Computed values

- trigonal Te (P3121), (0001) surface, 6.0 Å film: HSE E_vac − E_CBM 4.79 eV; vs lab value: Te (hexagonal, P3121): electron affinity 4.44 eV